{"compound": "reaction Co(CH2CHCH2)(CO)3* + H* → Co(CO)3* + CH3CHCH2* on Si-terminated CoSi2(111)", "method": "RPBE//rev-vdW-DF2", "remark": "this method puts whole depositions too far uphill; an adsorbed state has a lower form, perhaps behind a barrier", "reaction energy at infinite separation of the adsorbed species [eV]": -1.09}
{"compound": "SiO2 in non-crystalline form", "system": "reaction Si-O + HBr → Si-Br + H-O of one molecule with one Si-O bond, single typical site: bond length 1.62 Å, Si under attack with 4 O neighbors, departing O with 2 Si neighbors and a bond angle of 128°", "method": "r2SCAN+rVV10", "remark": "not checked against measurements; a learned potential made the glass", "initial-state energy (molecule next to the bond) referenced to the free gas and the bare glass [eV]": 0.62}
{"compound": "amorphous Al2O3 with 7.2 OH per nm²", "system": "reaction [C2H5O]* + HfCl4 → Cl* + [C2H5O]HfCl3 at a full inhibitor layer of ethanol (bound by EtOH + OH* → C2H5O* + H2O; 5.4 per nm²), less one molecule per cell,, 1.11 nm² cell, gas at 10 Pa", "method": "transition-state theory on HSE06-D3(BJ)//r2SCAN+rVV10", "remark": "not checked against measurements; from a constrained structure, not a true saddle; one patch of a glass that a learned potential made; the products lie above the transition state; the slab has a lower form; with estimated vibrations", "lg(k/s⁻¹) for the reaction starting from the adsorbed state, 250 °C": 2.0}
{"compound": "Fe interstitial within a freestanding 2H-MoTe2 monolayer", "method": "DFT-HSE06", "remark": "the spin is unsure; may be a broken-symmetry spin state; such sites, shapes and spins missed their lab check", "total spin moment, charge state -2 [μB]": 4}
{"compound": "antipolar orthorhombic (Pbca) HfO2 with Y on 12.5% of the cation sites and compensating vacancies on 3.12% of the O sites", "system": "stress-free, one quasi-random Hf28Y4O62 cell", "method": "r2SCAN+rVV10", "remark": "not checked against measurements", "relative energy with respect to the ferroelectric Pca2_1 phase [meV per formula unit]": -5.0}
{"compound": "indium(III) phosphide", "system": "W replacing In", "method": "r2SCAN+rVV10 with HSE06 band edges", "remark": "a charge may not be stable", "highest thermodynamically stable charge state [e]": 2}
{"compound": "N occupying the oxygen site in underdense a-InGaZnO4 (ρ = 5.24 g cm⁻³)", "system": "site bonds in the undoped host: Ga–O 1.82 Å, Zn–O 1.90 Å, In–O 2.11 Å, EF = E_VBM + Eg, atomic references ½N2 and ½O2", "method": "DD-PBE0", "remark": "a learned potential made the glass; not checked against measurements, and a related check on crystals missed; a single hole may be bound too weakly; one site in one model", "charged-state formation energy (q = 0) [eV]": 4.66}
{"compound": "adsorbed layer of Al atoms on Ni(111)", "system": "0.85 nm² surface supercell", "method": "rev-vdW-DF2", "remark": "not checked against measurements; lies above a mixture of thinner and denser layers in rev-vdW-DF2", "ΔEf per adsorbate at 4.7 nm^-2 vs. Al(s), mean [eV]": -0.77, "ΔEf per adsorbate at 7.1 nm^-2 vs. Al(s), mean [eV]": -0.82}
{"compound": "HfO2 in the polar orthorhombic Pca2_1 structure with Gd replacing 6.25% and Si replacing 3.12% of the cations, charge-balanced by vacancies on 1.56% of the O sites", "system": "zero stress, single Hf29Gd2SiO63 SQS cell, homogeneous polarization switching with polar and spacer layers interchanged", "method": "DFT-r2SCAN", "remark": "not checked against measurements; includes an atom's hop to another site", "energy of the switched state relative to the initial state, with the dopant sites unchanged [meV per formula unit]": 22.0, "½ΔP on switching, c-axis component [μC cm⁻²]": 42.2}
{"compound": "H-adsorbed Pt(111) (θ = 22.5 H/nm², initially adsorbate-free surface)", "system": "reaction 1/2 H2(g) → H(surface), surface unit cell of 0.80 nm²", "method": "r2SCAN+rVV10", "remark": "this method missed its lab check; a rebuilt layer, which a real surface needn't reach; r2SCAN+rVV10's magnetism here may be an artefact", "cumulative average reaction energy up to this coverage, starting from zero [eV]": -0.38, "mean differential reaction energy over the coverage step from 15.0 per nm² to this coverage [eV]": -0.18}
{"compound": "decomposition of the OH adsorbate to H and O adatoms on ruthenium (10-11)", "method": "rev-vdW-DF2", "remark": "this method missed its lab check", "intrinsic activation energy of the surface step, from the adsorbed reactant [eV]": 0.73}
{"compound": "aqueous cleavage of the Si-O bond of Si((CH2)3NH2)(OH)2-OSiH3 (a cluster model of a low-k film or a silane's monolayer) by HF with H3O⁺", "system": "3 extra explicit H2O, [preassociated etchant] = 1 M, associative mechanism", "method": "ωB97M-V/SMD//B3LYP-D4", "remark": "this method missed its lab check; the change with temperature is unreliable", "Gibbs free energy of activation ΔG‡ at 80 °C for the greatest climb from the reactants or any previously reached minimum [kJ mol⁻¹]": 44.9, "common logarithm of the transition-state theory (TST) rate per bond per second with 1 molar pre-associated etchant at 80 °C": 6.2}
{"compound": "amorphous Si3N4 surface with 4.3 NH2 nm⁻² and 4.3 NH nm⁻²", "system": "reaction [C5H7O2]* + HfCp2Cl2 → Cl* + [C5H7O2]Hf(C5H5)2Cl (HfCp2Cl2 = dichlorobis(cyclopentadienyl)hafnium) at a full inhibitor layer of acetylacetone (enol) (bound by Hacac + NH2* → C5H7O2* + NH3; 3.4 per nm²), less one molecule per cell,, 1.16 nm² surface unit cell", "method": "rev-vdW-DF2//r2SCAN+rVV10", "remark": "not checked against measurements; its edge-sharing tetrahedra may be unusually reactive; one patch of a glass that a learned potential made; the slab has a lower form", "reaction energy to the fully separated products, referenced to the separated reactants [eV]": 0.75}
{"compound": "the gas-phase reaction SEt → S + Et", "method": "a collision-limit estimate on ωB97M(2)//PBE0-D3(BJ)", "remark": "not checked against measurements", "maximum possible log10 k∞ at 200 °C, k∞ in s⁻¹": -16.1, "maximum possible log10 k∞ at 300 °C, k∞ in s⁻¹": -10.2, "maximum possible log10 k∞ at 400 °C, k∞ in s⁻¹": -6.2}
{"compound": "Si at the coincidence interface of Rh(111) with Ta-terminated WC-type TaN(0001)", "system": "substituting for Rh 3.3 Å from the interface plane, one solute atom per 1.00 nm², matched at 16:13 surface cells, rotated by 13.9°, TaN strained by 1.5% and 1.5%", "method": "DFT-r2SCAN", "remark": "not checked against measurements; an idealized interface, with no sites tried inside the TaN", "segregation energy ΔE_seg from a bulk Rh substitutional site (negative if bound) [eV]": 0.07}
{"compound": "gaseous C7H8N (SMILES Cc1ccc([NH])cc1)", "method": "ωB97M-V//ωB97X-D3(BJ)", "remark": "not checked against measurements", "EA_adiab [eV]": 1.44}